Task: estimate the r²SCAN result for Al$_2$HfN (space group Immm).
Answer: density of states within about 0.2 eV of the Fermi level 0.223 states/eV per atom and mean Fermi velocity 6.688 10⁵ m/s

Task: estimate the rev-vdW-DF2 result for NbO-type tungsten mononitride.
Answer: density of states within about 0.2 eV of the Fermi level 0.282 states/eV per atom

Q: What does r²SCAN give for Mo$_2$Si (space group I4/mcm)?
A: The density of states within about 0.2 eV of the Fermi level is 0.722 states/eV per atom, the Drude plasma energy (mean over directions) is 4.832 eV, the Drude plasma energy (in the basal plane) is 4.009 eV, the Drude plasma energy (along c) is 6.157 eV, the resistivity times mean free path, ρλ (mean over directions) is 10.03 10⁻¹⁶ Ω m² and the resistivity times mean free path, ρλ (in the basal plane) is 14.34 10⁻¹⁶ Ω m².

Task: estimate the optB88-vdW result for SrCuGe (space group P63/mmc).
Answer: density of states within about 0.2 eV of the Fermi level 0.845 states/eV per atom

Q: What does HISS+SOC give for Zr2Al (space group I4/mmm) (on the lattice of Ti2Al)?
A: The density of states within about 0.2 eV of the Fermi level is 0.385 states/eV per atom and the mean Fermi velocity is 6.404 10⁵ m/s.

Task: estimate the LDA+SOC result for RhPt$_3$ (space group I4/mmm).
Answer: density of states within about 0.2 eV of the Fermi level 1.730 states/eV per atom

Q: What does optB88-vdW give for IrPdCuGa (space group F$\bar{4}$3m)?
A: The density of states within about 0.2 eV of the Fermi level is 0.371 states/eV per atom and the mean Fermi velocity is 5.452 10⁵ m/s.

Task: estimate the HSE result for ScRu$_2$Ga (space group Fm$\bar{3}$m) (constrained to the ScCu$_2$Ga lattice).
Answer: density of states within about 0.2 eV of the Fermi level 0.796 states/eV per atom and mean Fermi velocity 4.702 10⁵ m/s